Compound, Symmetry, Functional, Mean Hf–neighbor distance (9 nearest neighbors) [Å]
HfTiGa₂Sb₂, "Imma, no. 74", r2SCAN, 2.906